{"formula": "pristine RuAl(110)", "case": "surface Ru atom (bonded to 6 Al and 4 Ru, and to Zn of the adsorbate; level with the adsorbate-free surface's top heavy atom; one of 2 alike) beside reacted ZnEt2 (split into C2H5Zn (on Ru) and C2H5 (on Ru)), coverage 1.00 × 10¹⁴ cm⁻²", "xc": "PBEsol ΔSCF on r2SCAN+rVV10 geometries", "remark": "its lab check passed, but had no case like this; other products may be lower", "Ru 3d5/2 relative binding energy (substrate line set to zero) [eV]": -0.13}